## zinc-blende AlAs [F-43m], Sn on Al's site, charge +1, atom: As with 3 Al at 2.47 Å and 1 Sn at 2.60 Å, 2.6 Å from the defect
r²SCAN results
Bader charge of As (ground state): -1.57 e
change in the Bader charge of As (from the perfect crystal): 0.42 e

## CuAu-type In0.5Ga0.5As, As vacancy paired with a Zn dopant on a Ga site (V_As–Zn_Ga), +2 charge state, (001) monolayer superlattice of In and Ga planes approximating the largely random alloy
r²SCAN results
Bader charge of As (mean over 2 atoms 2.9 Å from the defect's centre): -0.71 e
Bader charge of As (one atom 3.1 Å from the defect's centre): -0.71 e
Bader charge of In (mean over 2 atoms 3.9 Å from the defect's centre): 0.66 e
Bader charge of Ga (one atom 4.0 Å from the defect's centre): 0.62 e
Bader charge of Ga (one atom 4.3 Å from the defect's centre): 0.69 e
Bader charge of In (one atom 4.3 Å from the defect's centre): 0.72 e